[LAK on r2SCAN geometries] amorphous In-Ga mixed oxide with a molar In-to-Ga ratio of 1:5, In atom (bonded to 5 O; to 6 O without the defect; 2.52 Å from the defect) at interstitial H (charge -1; as a hydroxyl; nearest metals Ga at 2.4 Å, Ga at 2.4 Å, In at 2.5 Å, In at 2.6 Å and Ga at 3.0 Å) (remark: such values missed their lab check, which had only other elements; a learned potential made the glass; metals trap two of the electrons, and in HSE06 such forms are almost never as stable as charge +1): quadrupole coupling C_Q of ¹¹⁵In = -263 MHz
[rev-vdW-DF2] surface dissociation step Ti(NH3)Br4* + * → Ti(NH3)Br3* + Br* on N/Ti-terminated TiN(100) (remark: this method puts whole depositions too far uphill): reaction energy (each species adsorbed separately) = 0.53 eV
[r2SCAN+rVV10] single Ni atom on unsupported single-vacancy (SV) graphene, one C removed and the 3 vacancy-edge atoms exchanged for N, as adsorbed (remark: this method missed its lab check): distance from the sheet's mid-plane = 1.08 Å
[r2SCAN+rVV10] shorted FeCAP made of (001)-oriented Pca21 HfO2 and (111)-oriented, zirconium-terminated ZrN electrodes, 8 cation planes thick, rock-salt ZrN strained to fit the film, abrupt single-domain model, polarization counted from cubic fluorite, at the interface that the polarization points away from (remark: not checked against measurements; the electrode is strained by up to 6.9%): areal density of contacts from the film's O to the electrode's Zr = 22.9 per nm², shortest length of contacts from the film's O to the electrode's Zr = 2.20 Å, mean length of contacts from the film's O to the electrode's Zr = 2.30 Å, areal density of contacts from the film's Hf to the electrode's Zr = 26.7 per nm², shortest length of contacts from the film's Hf to the electrode's Zr = 3.12 Å, mean length of contacts from the film's Hf to the electrode's Zr = 3.59 Å
[HSE06 ΔSCF on r2SCAN+rVV10 geometries] NH2- and NH-covered beta-phase Si3N4(0001) (6.0 and 6.0 per nm², respectively), Al atom (bonded to O and 2 C, and to N of the surface) of intact adsorbed AlMe2(OiPr), adsorption density 0.67 nm⁻² (remark: its lab check passed, but had no case like this; its calibration, in a metal, may not carry over): core-level Al 2p3/2 binding energy (from the vacuum level of the adsorbate-free surface, calibrated to one measured line) = 76.55 eV
[r2SCAN+rVV10//rev-vdW-DF2] reaction IrH(CO)4(g) + 9/2 H2O2(g) → Ir(s) + 4 CO2(g) + 5 H2O(g) (remark: this method missed its lab check, putting depositions too far uphill): electronic reaction energy = -16.53 eV, reaction free energy with each gas at 1 bar (200 °C) = -18.35 eV, reaction free energy with each gas at 1 bar (300 °C) = -18.74 eV, reaction free energy with each gas at 1 bar (400 °C) = -19.11 eV
[rev-vdW-DF2] 4H-SiC(0001) surface with each topmost Si atom terminated by one OH group, band of the O-H stretch of hydrogen-bonded OH bonded to Si (12 modes per cell), cell area 1.0 nm² (remark: an idealized termination): mean length of the stretching bonds = 0.983 Å
[ωB97X-D3(BJ)] gaseous Ge(OH)4⁺, doublet, cation of: tetrahydroxygermane: shortest Ge-O distance (center to ligand) = 1.707 Å, longest Ge-O distance (center to ligand) = 1.828 Å, smallest O-Ge-O angle = 75 degrees, largest O-Ge-O angle = 119 degrees
[DFT (LDA)] bilayer van der Waals heterostructure of HfSe2 on GaSe with parallel AbbA CaB stacking, site letters run upward, cations lowercase and anions uppercase, layers constrained to equal in-plane lattice constants (remark: not checked against measurements): valence band maximum relative to the vacuum above = -5.612 eV, conduction band minimum relative to the vacuum above = -5.280 eV
[ωB97M-V//ωB97X-D3(BJ)] gaseous MoHF3⁺, cation of: trifluorohydridomolybdenum: ground-state spin multiplicity = 2
[r2SCAN+rVV10] clean Mo(110) surface, reaction MoCl5 → MoCl4* + Cl* at a full inhibitor layer of trimethylamine (bound by NMe3 → C3H8N* + ½ H2; 3.3 per nm²), 1.54 nm² supercell (remark: the inhibitors move aside, over an unknown barrier): Bader charge of the reacting Cl atom at the transition state = -0.65 e
[RPBE//rev-vdW-DF2] the reaction AlH2(N(CH3)3)* → AlH(N(CH3)3)* + H* on Al/Co-terminated CoAl(110): activation barrier from the adsorbed reactant = 0.00 eV
[RPBE ΔSCF on r2SCAN+rVV10 geometries] clean Pt(111) surface, surface Pt atom (bonded to 9 Pt, and to Cl of the adsorbate; level with the adsorbate-free surface's top heavy atom; one of 3 alike) beside the adsorbed product of the step MoO2Cl2 → MoO2Cl* + Cl*, adsorption density 0.94 nm⁻² (remark: its lab check passed, but had no case like this; the program warned about the relaxation's electronic state; the product may have lower forms): core-level Pt 4f7/2 binding energy (from the Fermi level, calibrated to one measured line) = 70.93 eV, core-level Pt 4f7/2 binding-energy shift (relative to the substrate's own line) = -0.13 eV
[scalar-relativistic LDA] an isolated pair of neutral W and Bi atoms, lowest electronic state found, relative to the separate atoms (remark: not checked against measurements; lacks spin-orbit coupling, which matters here): interaction energy (2 Å apart) = 0.692 eV, interaction energy (2.2 Å apart) = -2.699 eV, interaction energy (2.4 Å apart) = -3.752 eV
[B2GP-PLYP-D3(BJ)//ωB97X-D3(BJ)] gaseous VOBr2, name: dibromooxovanadium (remark: not checked against measurements): adiabatic ionization energy = 8.79 eV, vertical electron affinity = 2.33 eV, adiabatic electron affinity = 2.68 eV, anion vertical detachment energy = 3.00 eV
[optB88-vdW//rev-vdW-DF2] decomposition of adsorbed MoO(HCl)(NH2)Cl2 to adsorbed MoO(NH2)Cl2 and HCl over the Mo/N-terminated (001) surface of β-Mo2N (remark: this method puts whole depositions too far uphill): reaction energy (each species adsorbed separately) = -0.08 eV